crystal & system & theory & remark & distance from F to the nearest surface Hf atom [angstrom] & longest F–Hf bond length to the surface [angstrom] & z − z(top heavy atom of the adsorbate-free surface) [angstrom] \\
\hline
hydroxylated monoclinic HfO2(-111), with 2.3 terminal OH and 2.3 bridging OH per nm² & F atom (bonded to 3 Hf of the surface) of reacted NF3 (split into FN (on O) and 2 × F (on Hf)), coverage 0.76 per nm² & r²SCAN+rVV10 & other products may be lower & 2.19 & 2.42 & -1.3 \\